crystal	space group	case	functional	remark	calculated energy gap [eV]	experiment
Zn4Mg2Se4TeS	Cm	-	HSE06	-	1.8	-
Ga2Al3As5	Cm	-2.4% uniaxial strain along [100]	HSE03	-	1.7	-
orthorhombic Zn3TeS2	I212121	+3% equibiaxial strain in (001), other strain components zero	HISS	-	2.1	-
cubic ScF3	-	-	DD-r2SCANH	-	13.0	-
Rb2InAsI6	R3	at 1 GPa	mBJ	-	0.0	-
Cd2Zn4SeS5	P1	+1% uniaxial strain along [001]	DD-RSH-CAM	-	3.2	-
hexagonal Mo3Rh2Ni	P-6m2	-	vdW-DF3-opt2	-	0.0	-
trigonal Pb3S2Se	P-3m1	-	r2SCAN	-	0.7	-
cubic Mg3ZnO4	P-43m	P = 8 GPa	r2SCAN	-	3.6	-
tetragonal Cs2MoF5	P4/mmm	biaxially strained by +1.5% in the (001) plane	r2SCANh	not the ground state	3.1	-
h-MgO	P63/mmc	biaxially strained by +0.75% in the (11-20) plane	LDA	-	3.3	unstrained MgO (rock-salt, Fm-3m): band gap 7.8 eV (approximate)
tetragonal YTaAs	I4/mmm	biaxially strained by +2.25% in the (001) plane	MS-B86bl	-	0.0	-
hexagonal MoIr3	P63/mmc	-	HSE12	-	0.0	-
trigonal InGa5P5As	P3m1	-	TM	-	1.1	-
CsPbTlCl6	P312	+2% biaxial strain in the (11-20) plane	HISS	-	3.5	-
wurtzite SiGe	P63mc	-	r2SCAN+rVV10	-	0.6	Si0.5Ge0.5 (alloy, amorphous): optical gap 1.43 eV (film, hydrogenated a-Si,Ge:H, about 50 at.% Ge, magnetron sputtered, Tauc plot)
tetragonal BePbZn2S4	I-42m	-	DD-PBE0	-	1.9	-
Co2PdNi2	C2/m	-	optB86b-vdW	-	0.0	-
rhombohedral V3Mo2	R-3m	-2.25% [0001] uniaxial strain, lateral dimensions fixed	r2SCAN+SOC	-	0.0	-
tetragonal SrAg2O2	I41/amd	-	r2SCAN+D4	-	1.8	-
Ca2AlBiO6	I4/m	-	HSE06	-	3.1	-
trigonal HgMg3STe3	P3m1	-	PBEsol+U	-	0.6	-
trigonal Ga6P2AsSb3	P3m1	-	LC-ωPBE	-	4.4	-
hexagonal CsYTe2	P63/mmc	at the lattice parameters of CsLaTe2	HSE06	-	2.4	-
ScIn	P4/mmm	-	WC	-	0.0	-
trigonal AlGeO3	P-31m	P = 5 GPa	HSE06	-	5.4	-
monoclinic Ba2SrCaS4	P2/m	+2.25% uniaxial deformation along [100]	WC	-	2.0	-
rhombohedral Ga4NP2As	R3m	P = 6 GPa	r2SCAN	-	0.0	-
trigonal In2Ga2S3Se	P3m1	P = 4.5 GPa	HSE06+D3	-	1.7	-
cubic TaGe	P213	-	AM05	-	0.0	-
orthorhombic Ga3In2As4Sb	Imm2	-	SOGGA11	-	0.0	-
triclinic In2SnTe5	P1	-	HSE06	-	0.7	-